Computed values

| Compound | Space group | Method | Single-crystal elastic constant C33 [GPa] | Single-crystal elastic constant C44 [GPa] | VRH Poisson's ratio | Longitudinal acoustic velocity (polycrystalline average) [km/s] | Transverse sound velocity v$_t$ of the polycrystalline aggregate [km/s] | θ$_D$^el [K] |
|---|---|---|---|---|---|---|---|---|
| Al1 Ga1 N2 | R-3m, #166 | PBEsol | 588.4 | 146.3 | 0.211 | 9.104 | 5.508 | 876.3 |